| compound | case | method | remark | core-level W 4f7/2 binding energy (from the Fermi level, calibrated to one measured line) [eV] | core-level W 4f7/2 binding-energy shift (relative to the substrate's own line) [eV] | initial-state part of the W 4f7/2 shift (relative to the substrate's own line) [eV] | final-state (screening) part of the W 4f7/2 shift (relative to the substrate's own line) [eV] |
|---|---|---|---|---|---|---|---|
| W(110), with half a layer of O in threefold hollows (2×1) | surface W atom (bonded to O and 10 W, and to O of the adsorbate; 1.1 Å below the adsorbate-free surface's top heavy atom; one of 4 alike) beside reacted RuO4 (split into O2Ru (on W) and 2 × O (on W)), coverage 0.88 per nm² | r2SCAN ΔSCF on r2SCAN+rVV10 geometries | its lab check passed, but had no case like this; other products may be lower | 31.76 | 0.37 | 0.49 | -0.12 |